Computed values

Zr on Y's site in YBiO3 in Pnma was studied in r2SCAN with HSE06 band edges, where its zero-phonon line for hole capture in charge state -1 equals 2.53 eV, its relaxation energy for hole capture in charge state -1 equals 0.89 eV, its mean energy of the phonons coupled to hole capture by a centre of charge -1 equals 44 meV, its classical hole capture barrier (q = -1) equals 0.76 eV, its PL peak position for radiative hole capture by the -1 charge state equals 1.64 eV and its full width at half maximum of the emission band at 300 K for hole capture at charge -1 equals 0.56 eV.